- MoS2, sheet: LDA EA 4.31 eV
- intermetallic FePtPd2Ni4 (No. 25), (010) biaxial strain, ε_∥ = +1%, ε_⊥ = 0: PET-OMat-S (machine-learned potential) strain energy E_s 3.158 meV/atom, direction-averaged in-plane stress σ_ip (positive for tension) 3.854 GPa
- ordered GaP0.5As0.5 (No. 8), biaxial ε_∥ = +1.5%, (001) plane: GFN1-xTB (tight binding) strain energy E_s 3.385 meV/atom, direction-averaged in-plane stress σ_ip (positive for tension) 1.566 GPa
- Li2ScTaS4 (lithium scandium tantalum sulfide) (No. 10), -3% uniaxial deformation along [010]: PBE density of states within about 0.2 eV of the Fermi energy 0.324 states/eV per atom, strain energy E_s 6.819 meV/atom, stress along the uniaxial loading direction (positive for tension) -4.341 GPa
- intermetallic Ag2Cd (No. 71), biaxial ε_∥ = -1.2%, (001) plane: PBE cell volume per atom 18.7 Å3/atom
- Hf1 O3 Te1 Zr1, ultrathin sheet: HSE06@PBE theoretical direct gap E_g,dir 1.817 eV
- NaIO2H2 (Cmcm): PBEsol theoretical band gap 2.45 eV
- InNbO2 (R-3m): PBEsol D_calc 7.045 g/cm³, nearest-neighbor distance averaged over all atoms 2.328 Å, a-axis length 2.982 Å, c 22.01 Å, average distance from the In site to its 6 nearest neighbors 2.982 Å
- intermetallic NiCu2 (No. 139), biaxial ε_∥ = +0.8%, (001) plane: MEAM (force field) strain energy E_s 0.735 meV/atom, direction-averaged in-plane stress σ_ip (positive for tension) 1.239 GPa
- Cd1 Ni1 O6 Si2 (No. 15): PBE average electron effective mass 2.93 m_0
- HfTa2C3 (hafnium tantalum carbide) (No. 12), +1.5% uniaxial deformation along [010]: PBE cell volume per atom 11.7 Å3/atom
- C2 N4 Si1 (No. 9): HSE06@PBE theoretical direct gap E_g,dir 3.107 eV
- intermetallic CuTa (No. 221): RPBE formation energy 0.22 eV/atom
- ordered Sc0.5In0.5N (No. 12), (001) biaxial strain, ε_∥ = +4.5%, ε_⊥ = 0: PBEsol orientationally averaged effective hole mass (harmonic average) 0.526 m_0, strain energy E_s 58.66 meV/atom, direction-averaged in-plane stress σ_ip (positive for tension) 15.71 GPa
- CsInMn2F10 (cesium indium manganese fluoride) (No. 51): r2SCAN total magnetic moment per atom 0.57 μB per atom
- delta-iron monoselenide, biaxial ε_∥ = -0.75%, (0001) plane: LDA total magnetic moment per atom 1.06 μB per atom
- Cr2PtSe2Te4 (P3m1), +3% biaxial strain in the (0001) plane: optB88-vdW density of states within about 0.2 eV of the Fermi energy 0.458 states/eV per atom, spin polarisation near the Fermi level 32.96 %, largest atomic spin magnetic moment 3.146 μB
- delafossite PdCoO2, biaxial ε_∥ = +1%, (0001) plane: PET-OMAD-S (machine-learned potential) strain energy E_s 2.483 meV/atom, direction-averaged in-plane stress σ_ip (positive for tension) 3.870 GPa
- Ru3PtNiSi5 (P4mm): PBE a-axis length 2.955 Å, c 14.66 Å, D_calc 9.043 g/cm³, nearest-neighbor distance averaged over all atoms 2.526 Å
- intermetallic TiMo2 (No. 69): PBE D_calc 8.326 g/cm³, nearest-neighbor distance averaged over all atoms 2.700 Å, a-axis length 3.156 Å, cell length b 4.563 Å, c 13.28 Å, average distance from the Ti site to its 8 nearest neighbors 2.756 Å
- ordered VSe1.5Te0.5, ultrathin sheet, with the lattice vectors of Mo2Se3Te: PBE largest atomic spin magnetic moment 1.010 μB
- Mg2TiSn3O10 (magnesium titanium tin oxide) (No. 8), biaxial ε_∥ = +1.5%, (001) plane: LDA (remark: doubtful) orientationally averaged effective hole mass (harmonic average) 2.634 m_0, strain energy E_s 5.274 meV/atom
- orthorhombic tridymite (silicon(IV) oxide) (No. 20), biaxial ε_∥ = +2%, (001) plane: PBEsol strain energy E_s 1.586 meV/atom, direction-averaged in-plane stress σ_ip (positive for tension) 1.145 GPa
- ordered W0.25Mo0.75N (No. 12): PBE minimum first-shell coordination distance d_min of Mo 2.183 Å, d_max from Mo to its first coordination shell 2.191 Å